DFT results

Task: estimate the rev-vdW-DF2 result for Sc3VIr4 (space group R-3m, #166).
Answer: DOS near EF (about ±0.2 eV) 1.001 states/eV per atom, degree of spin polarisation around EF 59.12 % and maximum site-projected spin moment 1.313 μB

Task: estimate the PBEsol result for WGaBr6 (space group F-43m, #216).
Answer: DOS near EF (about ±0.2 eV) 0.815 states/eV per atom

Q: What does PBEsol give for TiGe2 (titanium digermanide) (space group I4/mmm, #139) (at the lattice parameters of MoGe2)?
A: The DOS near EF (about ±0.2 eV) is 0.864 states/eV per atom, the mean carrier speed at the Fermi energy is 4.377 10⁵ m/s, the C11 is 158.7 GPa, the C12 is 170.4 GPa, the C13 is 115.7 GPa and the C33 is 295.8 GPa.

Task: estimate the OFR2 result for Nb2CSe2 (space group R-3m) (remark: doubtful: the average over energy may be far from the value at the Fermi level itself, and can even change the other way).
Answer: DOS near EF (about ±0.2 eV) 0.231 states/eV per atom

Task: estimate the BEEF-vdW result for SbBPAs (space group R3m, #160).
Answer: DOS near EF (about ±0.2 eV) 0.239 states/eV per atom and mean carrier speed at the Fermi energy 12.33 10⁵ m/s

Task: estimate the PBEsol+U result for LuCoAl2 (space group Cmcm, #63).
Answer: DOS near EF (about ±0.2 eV) 0.668 states/eV per atom

Q: What does PBEsol give for BaRu2SnO6 (space group P4/mmm)?
A: The DOS near EF (about ±0.2 eV) is 0.634 states/eV per atom, the degree of spin polarisation around EF is -8.02 % and the maximum site-projected spin moment is 0.797 μB.

Q: What does PBEsol give for HfCuIn (space group P-62m, #189) (biaxially strained by +1% in the (0001) plane)?
A: The DOS near EF (about ±0.2 eV) is 0.408 states/eV per atom, the strain energy is 1.635 meV per atom and the average in-plane stress (tensile positive) is 1.463 GPa.